ωB97M-V//ωB97X-D3(BJ) predicts that the gas-phase dissociation Me-amd → CH3NCCH3 + NMe (parent molecule: the neutral radical of the N,N'-dimethylacetamidinato ligand) (remark: not checked against measurements) has a bond dissociation energy at 0 K of 3.45 eV.
r2SCAN+rVV10 predicts that Cl2(ads) on Si0.5Ge0.5(100)-(2×1)-H, with two H per dimer, one on each atom (associative (non-dissociative) adsorption at 0.82 nm⁻²) (remark: one random arrangement of the alloy; at best metastable, as a reacted form is lower in r2SCAN+rVV10) has a deformation energy of the surface of 0.02 eV, a deformation energy of the adsorbate of 0.05 eV, an interaction energy of the deformed adsorbate and surface of -0.37 eV, a nonlocal dispersion term of the adsorption energy of -0.16 eV, a zero-point energy change on adsorption of 0.01 eV and a highest harmonic wavenumber of the adsorbate of 397 cm-1.
PBE0-D3(BJ) predicts that gaseous WF3Cl3 has a W-F distance (centre to ligand) of 1.838 Å, a shortest W-Cl distance (centre to ligand) of 2.263 Å, a longest W-Cl distance (centre to ligand) of 2.273 Å, an intrinsic atomic orbital charge on the central W of 1.92 e and a Bader charge on the central W of 3.10 e.
harmonic transition-state theory on RPBE//rev-vdW-DF2 gives ring-opening of surface-bound cyclo[C(CC)CCHCHCH] into CCHCHCHCCC* on the aluminum/cobalt-terminated (110) facet of CoAl a log10 of the forward rate constant in s⁻¹ (200 °C) of 5.4, a log10 of the forward rate constant in s⁻¹ (300 °C) of 6.8, a log10 of the forward rate constant in s⁻¹ (400 °C) of 7.9 and a log10 of the backward rate constant in s⁻¹ (300 °C) of 8.2.
optB88-vdW//rev-vdW-DF2 gives the decomposition of surface-bound CCCC to 2 surface-bound C2 fragments on cobalt/silicon-terminated CoSi(100) (remark: not checked against measurements) a reaction energy (each species adsorbed separately) of 0.01 eV.
r2SCAN+rVV10 gives antipolar Pbca-HfO2 with 6.25% of the host cations replaced by titanium (film constrained in plane to the (111) net of the polar phase, biaxially strained by 0%, own lowest-energy orientation, alloy modeled by one Hf30Ti2O64 SQS) a mean Bader charge of Ti of 2.36 e, a mean Bader charge of Hf of 2.73 e and a mean Bader charge of O of -1.35 e.
a collision-limit estimate on ωB97M-V//PBE0-D3(BJ) predicts that the gas-phase reaction AsH2I → AsH2 + I (remark: not checked against measurements) has a log10 of an upper bound on the high-pressure rate constant in s⁻¹ (200 °C) of -4.8, a log10 of an upper bound on the high-pressure rate constant in s⁻¹ (300 °C) of -1.3 and a log10 of an upper bound on the high-pressure rate constant in s⁻¹ (400 °C) of 1.3.
CCSD(T)//ωB97X-D3(BJ) gives gaseous IrS2 (name: iridium disulfide) (remark: not checked against measurements) a vertical ionization energy of 8.89 eV and an adiabatic electron affinity of 3.26 eV.
ωB97M-V//ωB97X-D3(BJ) gives Si(O)HBr⁻(g) → Si(O)H⁻(g) + Br(g) (remark: not checked against measurements) a dissociation energy at 0 K of 3.00 eV.
ωB97X-D3(BJ) predicts that gaseous LaOBr⁺ (doublet, cation of: bromooxolanthanum) has a zero-point energy of 0.057 eV.
rev-vdW-DF2 gives an ordered monolayer of the thiol C11H24OS (R-SH → RS* + ½ H2, R = 11-hydroxyundecyl) on unmodified copper (100) (4.51 molecules/nm², 2 per cell) (remark: not checked against measurements; without the metal adatoms that real thiolates bind) a reaction energy per molecule (from the uncoated surface and the gas, negative if favourable) of -2.37 eV and a reaction energy per area (from the uncoated surface and the gas, negative if favourable) of -10.7 eV/nm².
RPBE predicts that the Si adatom on Ni/Si-terminated fluorite NiSi2(331) (bulk-truncated surface, most stable termination) (remark: the same calculation in r2SCAN missed its lab check on pure metals' adatoms; this ideal face wouldn't be stable in equilibrium) has a migration barrier (along [-110]) of 0.67 eV and a migration barrier (across [-110]) of 0.76 eV.
r2SCAN+rVV10 predicts that the reaction Si-CH3 + H2O → Si-OH + CH4 of one molecule with one Si-CH3 bond in porous methylated silica glass (SiCOH) containing two CH3 groups per three Si (modeled by Si27C18O45H54) (one typical bond, r = 1.84 Å, θ(Si–C–X) = 111°/111°/112°, nearest neighbors of attacked Si: 3 O and 1 C, of leaving C: 3 H and 1 Si) (remark: barely checked against measurements; the glass is a bond-switching model; probably about 0.2 eV too low, to judge by coupled cluster on molecules) has a transition-state energy (relative to the free gas and the empty glass) of 1.82 eV and an activation barrier (from the molecule's lowest state beside the bond) of 2.08 eV.
r2SCAN gives a Zn atom (bonded to 4 O; 3.52 Å from the defect) at interstitial H (charge +1; as a hydroxyl; nearest metals Zn at 2.5 Å, Zn at 2.7 Å, In at 2.7 Å, Zn at 2.7 Å and Ga at 2.8 Å) in a-In–Ga–Zn–O with cation ratio In:Ga:Zn = 1:3:6 (remark: not checked against measurements; a learned potential made the glass; includes a lasting rearrangement of the glass; without the cell's charged background, about 0.2 eV higher per unit of positive charge; with the core hole its sign may differ) an initial-state Zn 1s binding-energy shift (relative to its element's mean in the defect-free film) of 0.34 eV and an initial-state Zn 1s binding-energy shift (relative to the same atom without the defect) of 0.08 eV.
r2SCAN+rVV10 predicts that SnCl4 on amorphous HfO2 with 6.7 OH/nm² (associative (non-dissociative) adsorption at 0.84 nm⁻²) (remark: one small patch, and a learned potential made the glass) has a net Bader charge on the adsorbate of -0.17 e and a vacuum level shift on adsorption of 1.36 eV.
r2SCAN + Landauer transport gives Mn substituting for Ni at the Σ5 (310)[001] symmetric tilt grain boundary in CsCl-type NiAl (3.86 solute atoms per nm²) (remark: this method missed its lab check on pure metals' clean boundaries; what a magnetic solute adds depends strongly on the functional; may not be converged) a specific resistance added to the clean boundary's of 0.262 fΩ m², a specific resistance of 0.836 fΩ m², a mean electron reflection probability of 45.6 % and a Landauer conductance per area of 0.5448 ×10¹⁵ S/m².
ωB97M-V//ωB97X-D3(BJ) gives the gas-phase dissociation HfF(NMe2)3⁻ → HfF(NMe2)2⁻ + NMe2 (remark: not checked against measurements; the ion is at best metastable) a dissociation energy at 0 K of 3.16 eV.
PBEsol + Landauer transport predicts that Sc substituting for Al at the asymmetric 35.4° grain boundary (1 -4 1)/(-11 -4 5) (Σ27) in L12 Al3Sc (lowest arrangement found, 3.76 antisite atoms per nm²) (remark: the same calculation in r2SCAN missed its lab check on pure metals' clean boundaries) has a specific resistance of 2.08 fΩ m², a mean electron reflection probability (incident from the (1 -4 1) grain) of 54.8 %, a mean electron reflection probability (incident from the (-11 -4 5) grain) of 53.9 % and a Landauer conductance per area of 0.2618 ×10¹⁵ S/m².
r2SCAN-D4/SMD//B3LYP-D4 predicts that Si–Si scission in Si(SiH3)F2-SiH3 (Si cluster model) by HO2⁻ in water without O–O scission (3 added explicit waters, c(etchant) = 1 mol/L, along the associative path) (remark: this method missed its lab check; no saddle was found, so a constrained structure stands in for it) has a Gibbs energy of the first transition state relative to the separated reactants (Si-O forms, 25 °C) of 18.9 kJ/mol.
r2SCAN predicts that F at the coincidence interface of Mo(110) with Ru(0001) (one solute atom per 1.05 nm², matched at 15:16 surface cells, rotated by 24.7°, Ru strained by 3% and 0.9%) (remark: this method missed its lab check; an idealized interface, with no sites tried inside the Ru) has a Rice-Wang change in the work of separation per solute atom (negative if embrittling) (solute on the Mo fracture surface) of -3.82 eV and a change in the work of separation per area (solute on the Mo fracture surface) of -0.58 J/m².
a collision-limit estimate on CCSD(T)//PBE0-D3(BJ) predicts that the gas-phase reaction CdCl → Cd + Cl (remark: not checked against measurements) has a log10 of an upper bound on the high-pressure rate constant in s⁻¹ (200 °C) of -5.0, a log10 of an upper bound on the high-pressure rate constant in s⁻¹ (300 °C) of -1.7 and a log10 of an upper bound on the high-pressure rate constant in s⁻¹ (400 °C) of 0.7.
RPBE//rev-vdW-DF2 predicts that CHCHCHCHC* → CHCHCHC* + CH* on the Si-terminated TiSi(210) surface (b < c < a) (remark: not checked against measurements) has a reaction energy (each species adsorbed separately) of 0.06 eV.
r2SCAN molecular dynamics predicts that one impact of a neutral 8 eV He atom on bare W(100) (incident along the normal, on a line that passes 1.86 Å from W at the top and 1.99 Å from W at the top, slab at 0 K, depths below the host's highest atom, negative above it) (remark: one trajectory, not a mean) has a depth of the projectile (at 0.7 fs) of -2.97 Å, a depth of the projectile (at 4 fs) of -2.32 Å, a depth of the projectile (at 7.4 fs) of -1.67 Å, a depth of the projectile (at 10.9 fs) of -1.03 Å, a depth of the projectile (at 14.7 fs) of -0.38 Å and a depth of the projectile (at 19.3 fs) of 0.24 Å.
r2SCAN + Boltzmann transport with a constant mean free path gives half-Heusler MgCuSb (r²SCAN geometry) (remark: not checked against measurements) a transverse orbital magnetoresistance Δρ/ρ (averaged over three axes, with field times mean free path at 100 T nm) of 2.6 %, a transverse orbital magnetoresistance Δρ/ρ (averaged over three axes, with field times mean free path at 1000 T nm) of 100 %, a longitudinal orbital magnetoresistance Δρ/ρ (averaged over three axes, with field times mean free path at 100 T nm) of 1.6 % and a longitudinal orbital magnetoresistance Δρ/ρ (averaged over three axes, with field times mean free path at 1000 T nm) of 24 %.